With r²SCAN, we obtain for Ta$_2$B in contact with 4H-SiC(0001) an interfacial energy of 2.53 J m-2.
Calculations on a CuAu(101)/MoO$_3$(100) stack with r2SCAN+rVV10 with HSE06 band edges yield a Schottky barrier to the conduction band of 0.39 eV.